First-principles data

Calculations on CoPtNiAl3 in Amm2 with SevenNet-l3i5 (machine-learned potential) yield a wavenumber of the lowest-lying optical phonon at the Brillouin zone centre (negative if imaginary) of 51.68 1/cm.

Calculations on a slab model of the (0001) surface of tantalum digermanide (TaGe2) (thickness of about 9 Å, with substitution of the outermost Ge by As) with rSCAN yield a WF of 4.5 eV.

With HSE06, we obtain for wurtzite MgO in P63mc a calculated energy band gap of 5.1 eV. In the lab, MgO (phase not stated) shows a band gap of 7.8 eV (bulk value, approximate).

With r2SCAN+D3(BJ), we obtain for Cd2In3GaS8 in C2 a calculated energy band gap of 1.4 eV.

Calculations on Zr2CN in P4/mmm with PBEsol yield a DOS near EF (about ±0.4 eV) of 0.248 states/eV per atom and a ZrN–ZrC mixing energy (Fm-3m endmembers as reference) of -45.56 meV/atom.

With LDA, we obtain for ordered SnS0.8Se1.2 in P-3m1 (remark: doubtful: it includes the strain energy of another functional's geometry) an enthalpy of formation of -0.4 eV atom⁻¹.

Calculations on TaWN2(11-20) surface in P3m1 (thickness t = 9.2 Å) with PBE yield a DOS near EF (about ±0.2 eV) of 0.440 states/eV per atom.

With rev-vdW-DF2, we obtain for Zn3SiSe in P3m1 a DOS near EF (about ±0.2 eV) of 0.220 states/eV per atom.

With PBE+D3(BJ), we obtain for InGaS2 in P63mc a harmonic mean of the directional hole effective masses of 0.309 mₑ.

With HSE06@PBE, we obtain for an ultrathin sheet of 3R-gallium selenide (1L nanosheet) an EA of 3.5 eV. When GaSe (phase not stated) is measured, the electron affinity is 3.35 eV.

Calculations on the (110) facet of aluminum arsenide (AlAs) (thickness t = 12.2 Å) with HSE06@PBE yield an ionization potential of 5.7 eV. In the lab, AlAs (F-43m) shows an ionisation energy of 6 eV.

With PBE, we obtain for In3NAs2(11-20) surface in P3m1 (thickness t = 8.1 Å) (remark: doubtful: it includes the strain energy of another functional's geometry) a surface energy of 0.2 J/m2.

With PBE, we obtain for Zn substituting for Al in GaAlP2 in R3m (1 in 7) a length of lattice vector a of 3.883 Å, a c of 19.15 Å, an average of the 4 shortest interatomic distances from the doping site of 2.377 Å and a change in average atomic volume of -0.163 %.

Calculations on Ga2AlSb3(100) surface in I-4m2 (thickness t = 6.6 Å) with PBE yield an EA of 4.6 eV.

Calculations on the (001) facet of cesium monosilicide (CsSi) in Cmcm (thickness t = 5.8 Å) with PBEsol yield a mean NN distance of 2.902 Å, a film thickness (nucleus to nucleus) of 5.341 Å and a shortest interatomic contact of 2.213 Å.

With MACE-MPA-0 (machine-learned potential), we obtain for WCu5(10-10) surface in P6_322 (thickness t = 11.6 Å) a surface energy of 2.1 J/m2.